DFT results

Compound, Method, Remark, Result
homoepitaxial Cu adatom on Cu(111) under 1.5% biaxial tensile strain, transition-state theory on RPBE with r²SCAN+rVV10's prefactor, "not checked against measurements; only a scale, as the barrier is under 3 kT", Γ_hop per path in the easiest direction at 25 °C 2.2e+11 s⁻¹; Γ_hop per path in the easiest direction at 100 °C 3.5e+11 s⁻¹; Γ_hop per path in the easiest direction at 250 °C 5.8e+11 s⁻¹; Γ_hop per path in the easiest direction at 400 °C 7.6e+11 s⁻¹
individual W adatom on Ru(0001) at +3% (tensile) in-plane biaxial strain, transition-state theory on PBEsol with r²SCAN+rVV10's prefactor, not checked against measurements, Γ_hop per path in the easiest direction at 25 °C 320 s⁻¹; Γ_hop per path in the easiest direction at 100 °C 30000 s⁻¹; Γ_hop per path in the easiest direction at 250 °C 5.5e+06 s⁻¹; Γ_hop per path in the easiest direction at 400 °C 9.8e+07 s⁻¹
B_1 on Ag(111), transition-state theory on r²SCAN+rVV10, "this method missed its lab check on barriers; only a scale, as the barrier is under 3 kT", Γ_hop per path in the easiest direction at 25 °C 1.2e+12 s⁻¹; Γ_hop per path in the easiest direction at 100 °C 1.7e+12 s⁻¹; Γ_hop per path in the easiest direction at 250 °C 2.7e+12 s⁻¹; Γ_hop per path in the easiest direction at 400 °C 3.5e+12 s⁻¹
Pt_1 on Mo(110), transition-state theory on PBEsol with r²SCAN+rVV10's prefactor, the same calculation in r2SCAN+rVV10 missed its lab check on barriers, Γ_hop per path in the easiest direction at 25 °C 120 s⁻¹; Γ_hop per path in the easiest direction at 100 °C 12000 s⁻¹; Γ_hop per path in the easiest direction at 250 °C 2.3e+06 s⁻¹; Γ_hop per path in the easiest direction at 400 °C 4.1e+07 s⁻¹
single Cu adatom on a pseudomorphic Cu bilayer on the Co(0001) surface, transition-state theory on r²SCAN+rVV10 with RPBE's prefactor, "not checked against measurements; the added element's arrangement is assumed; only a scale, as the barrier is under 3 kT", Γ_hop per path in the easiest direction at 25 °C 3.5e+11 s⁻¹; Γ_hop per path in the easiest direction at 100 °C 4.8e+11 s⁻¹; Γ_hop per path in the easiest direction at 250 °C 6.9e+11 s⁻¹; Γ_hop per path in the easiest direction at 400 °C 8.4e+11 s⁻¹
Cu on W(110)-supported pseudomorphic bilayer Ta (one adatom), transition-state theory on RPBE with r²SCAN+rVV10's prefactor, not checked against measurements; the added element's arrangement is assumed, Γ_hop per path in the easiest direction at 25 °C 4.4e+07 s⁻¹; Γ_hop per path in the easiest direction at 100 °C 3.5e+08 s⁻¹; Γ_hop per path in the easiest direction at 250 °C 3.7e+09 s⁻¹; Γ_hop per path in the easiest direction at 400 °C 1.3e+10 s⁻¹
single Co adatom on the adsorbate-free Ti-terminated TiN(111) face, transition-state theory on rev-vdW-DF2, "the same calculation in r2SCAN+rVV10 missed its lab check on barriers; the program warned about an electronic state; functionals disagree on its spin; only a scale, as the barrier is under 3 kT", Γ_hop per path in the easiest direction at 400 °C 1.4e+11 s⁻¹
a single Al adatom on Ta(110), transition-state theory on PBEsol with r²SCAN+rVV10's prefactor, the same calculation in r2SCAN+rVV10 missed its lab check on barriers, Γ_hop per path in the easiest direction at 25 °C 1.2e+06 s⁻¹; Γ_hop per path in the easiest direction at 100 °C 2.6e+07 s⁻¹; Γ_hop per path in the easiest direction at 250 °C 8.5e+08 s⁻¹; Γ_hop per path in the easiest direction at 400 °C 5.9e+09 s⁻¹